First-principles data

H atom in an interstitial position near the boundary between orthorhombic Hf0.5Zr0.5O2(100) and amorphous Al2O3, 5.4 Å into the amorphous Al2O3 from interface 2, bonded to 1 O at charge +1, bonded to 2 Al at charge -1 by HISS (remark: one site in one model; its depth differs with its charge; the same calculation in HSE06 missed its lab check) -> thermodynamic transition level (+1/-1) with respect to the valence band maximum of orthorhombic Hf0.5Zr0.5O2 4.56 eV
Si on Hf's site near the interface of orthorhombic Hf0.5Zr0.5O2(100) on amorphous SiO2, 6.3 Å into the orthorhombic Hf0.5Zr0.5O2 from interface 1, at a site bonded to 7 O by TASK (remark: one site in one model; involves a charge at which the stack's own anions bond to each other; the same calculation in HSE06 missed its lab check) -> thermodynamic transition level (+2/0) with respect to the valence band maximum of orthorhombic Hf0.5Zr0.5O2 0.29 eV